{"formula": "monoclinic HfO2(-111), bare before 3.1 nm⁻² of HF was added", "case": "recoil ejection of HfF from the surface, HfF given 25.49 eV along the outward surface normal as one unit, bound by 5 Hf-O bonds, Hf 2.23 Å beneath the top atom, 1.31 nm² cell, T = 0 K, one MD run, leaving fragment counted as the kicked atoms and any ligands that stayed on them, without those that detached", "xc": "r2SCAN molecular dynamics", "elevation gain of the departing fragment at 97.3 fs [Å]": 3.51, "elevation gain of the departing fragment at 119.8 fs [Å]": 4.02, "elevation gain of the departing fragment at 143.8 fs [Å]": 4.50, "elevation gain of the departing fragment at 172.3 fs [Å]": 5.02, "elevation gain of the departing fragment at 202.3 fs [Å]": 5.51, "elevation gain of the departing fragment at 239.8 fs [Å]": 6.01}
{"formula": "ZrAl3", "sg": "I4/mmm, no. 139", "case": "D0₂₃, sheared on (001) toward [110] under pure shear stress, all other stresses relaxed", "xc": "DFT-PBEsol", "τ_true at shear strain γ = 1.4% [GPa]": 1.24, "τ_true at shear strain γ = 3.5% [GPa]": 3.08, "τ_true at shear strain γ = 7% [GPa]": 6.01, "τ_true at shear strain γ = 10.5% [GPa]": 8.59, "τ_true at shear strain γ = 14% [GPa]": 10.8, "τ_true at shear strain γ = 17.5% [GPa]": 12.5}